Computed values

compound  space group  system  functional  remark  full width at half maximum of the emission band at 0 K for electron capture at charge +4 [eV]
monoclinic HfO₂  P2₁/c  Ti interstitial (Tiᵢ), total magnetic moment 0 μB for q = +4 and 1 μB for q = +3  r2SCAN meta-GGA  such values missed their lab check  0.47